Calculated properties

PBE run on Co2Ni2GeSi3 in Pm, on the lattice of Pt2Ni2GeSi3 finished: mean NN distance = 2.371 Å, ⟨d_NN⟩ (Co site, 10-fold coordination) = 2.606 Å
WC run on SrCaZrTiO6 in P42/m (remark: doubtful: it includes the strain energy of another functional's geometry) finished: heat of formation = -3.42 eV/atom
PBEsol run on Mg₃ZnS₄ in Pm-3m, cubic, -1.5% biaxial strain in the (001) plane (remark: doubtful) finished: lowest Γ-point phonon frequency excluding acoustic modes (imaginary reported as negative) = -27.02 cm⁻¹
PBEsol run on SnSi₂O₆ in C2, monoclinic, -1.2% biaxial strain in the (100) plane finished: conduction-band effective mass = 0.56 m0
PBEsol run on Lu₂Pd₂Pb in P4/mbm, tetragonal finished: heat of formation = -0.81 eV/atom
MACE-MPA-0 (machine-learned potential) run on Fe in Im-3m, +1.6% biaxial strain in the (001) plane finished: elastic strain energy = 5.234 meV per atom, mean in-plane normal stress in the tension-positive convention = 4.370 GPa
rev-vdW-DF2 run on Sn₂SbAuTe₅ in P3m1, trigonal, on the lattice of Ge2SbAuTe5 finished: mean NN distance = 2.953 Å, ⟨d_NN⟩ (Sn site, 6-fold coordination) = 3.050 Å
PW91 run on Pb₃Si₅ in Amm2, orthorhombic finished: D(E) averaged from about 0.2 eV below to about 0.2 eV above E_F = 0.227 states/eV per atom
rev-vdW-DF2 run on 1T-SnSe₂ in P-3m1, trigonal, +1% uniaxial strain along [1-100] finished: lowest Γ-point phonon frequency excluding acoustic modes (imaginary reported as negative) = 120.8 cm⁻¹
PBE0 run on Li₃ScF₂Cl₄ in I4/mmm, tetragonal finished: theoretical E_g = 6.53 eV
PBEsol run on GeC₅ in P3m1, trigonal finished: V/N = 7.6 A^3/atom
PBEsol run on RuSi2 in Fm-3m finished: density = 5.848 g/cm3, mean NN distance = 2.438 Å, unit cell dimension a = 5.631 Å, ⟨d_NN⟩ (Si site, 4-fold coordination) = 2.438 Å
PBE+U run on Lu2CoSi4O12 in C2/m finished: unit cell dimension a = 6.910 Å, lattice parameter b = 14.41 Å, unit cell dimension c = 4.815 Å, β angle of the conventional unit cell = 101.8 deg
PBE run on Ba₂PbSn₃O₉ in P4/mmm, tetragonal, at 2.5 GPa (remark: doubtful) finished: hole eff. mass (directional harmonic avg.) = 1.489 m0
PBE run on RhCo₄Ag in P-6, hexagonal finished: V/N = 12.7 A^3/atom
PBE run on HfTaMoC₃ in C2/c, monoclinic, +1% uniaxial strain along [010] finished: D(E) averaged from about 0.4 eV below to about 0.4 eV above E_F = 0.402 states/eV per atom, elastic strain energy = 1.584 meV per atom, applied uniaxial stress (σ > 0 for tension) = 4.308 GPa